Simulation summary

Cd₂Hg₃S₃Se₂ (space group No. 44) by DFT (r2SCAN) → formation energy -0.45 eV/atom
Cd₂Si₂SbPAs₂ (space group No. 5) by DFT (LDA) (remark: doubtful: it includes the strain energy of another functional's geometry) → formation energy -0.06 eV/atom
Li₂YLuF₈ (space group No. 82) by PET-MAD-S 1.6+D3(BJ) (machine-learned potential) → formation energy -4.09 eV/atom
Ga2AlNAs2 (space group P3m1) by DFT (r2SCAN) → formation energy -0.29 eV/atom
alpha-V2O5 (space group Pmmn) by DFT (LDA) (remark: doubtful: it includes the strain energy of another functional's geometry) → formation energy -2.56 eV/atom; vs expt.: formation enthalpy = -373 kcal/mol (298 K)
Ba₂In₅AlGa₂ (space group No. 115) by PET-OMAD-S (machine-learned potential) → formation energy -0.38 eV/atom
AgBC₄P₃N (space group No. 160) by PET-MAD-S 1.6 (machine-learned potential) → formation energy 0.77 eV/atom
BaSrRu₂O₆ (space group No. 44) by DFT (PBEsol) → formation energy -1.84 eV/atom
CrGeO₄ (space group No. 109) by hybrid DFT (HSE06) → formation energy -1.78 eV/atom
fergusonite GdNbO₄ by hybrid DFT (HSE06) (remark: doubtful: it includes the strain energy of another functional's geometry) → formation energy -3.24 eV/atom
Hf₂ZrSSe₃Te₂ (space group No. 8) by rev-vdW-DF2 → formation energy -1.24 eV/atom
Ti4Ru8Sn3Ge (space group Pm-3m) by DFT (r2SCAN) → formation energy -0.67 eV/atom